Simulation summary

DFT (LDA) run on ZrTi2NiSi4 (Pm, no. 6), -3.6% biaxial strain parallel to (001) finished: calculated band gap = 0.00 eV
GLLB-SC run on BaZnO2 (P3121), +2% uniaxial strain along [0001], other dimensions held finished: calculated band gap = 4.64 eV
PBEsol+DMFT run on FeWS2Se2 (C2/m, no. 12), fixed SnWS2Se2 cell finished: calculated band gap = 0.00 eV
r²SCAN+D3(BJ) run on PdO2F2 (P-1), at 1 GPa finished: calculated band gap = 1.13 eV
DFT-HSE06 run on CaSnSb2O8 (C2/m, no. 12), fixed CaSnAs2O8 cell finished: calculated band gap = 3.05 eV
DFT-PBEsol run on diniobium pentoxide (Nb2O5) (C2/m, no. 12) finished: calculated band gap = 2.61 eV [measured: Nb2O5 (U3O8 type): band gap = 3.3 eV]
HSE12+SOC run on V2NbGa2 (P4/mbm, no. 127), uniaxial [110] strain of -0.8% finished: calculated band gap = 0.00 eV
SCAN run on AlAsSSe3 (P1, no. 1) finished: calculated band gap = 1.31 eV
DFT-PBEsol run on Ca2AgSbS4 (Imma), Imma order with 62% unlike pairs finished: calculated band gap = 0.00 eV
r²SCAN+D3(BJ) run on In2Ga4SeS5 (Cm, no. 8), under +5.4% shear between [010] and [100] finished: calculated band gap = 1.47 eV
rev-vdW-DF2 run on ZnB2C8N8 (P-3m1) finished: calculated band gap = 5.39 eV
DFT-r2SCAN run on Na3Sc3Ga2N6 (P-6, no. 174), -0.8% biaxial strain parallel to (0001) finished: calculated band gap = 0.16 eV